a (11-24) grain boundary in Ru with S in hole 1 and S for its roomy atom and S for its tight atom / PET-MAD (a learned potential) / segregation energy per defect -1.13 eV / boundary energy 0.0218 J/m² / excess volume 1.75 Å